Calculated properties

- the reaction Mo(N(CH3)2)4(g) + 16/3 O3(g) → Mo(s) + 8 CO2(g) + 12 H2(g) + 2 N2(g): ωB97M-V with measured sublimation enthalpies (remark: this method missed its lab check) reaction enthalpy at 298 K -42.83 eV
- the reaction IrF6(g) + 2 NH3(g) → Ir(s) + N2(g) + 6 HF(g): ωB97M-V with measured sublimation enthalpies (remark: this method missed its lab check) reaction enthalpy at 298 K -6.31 eV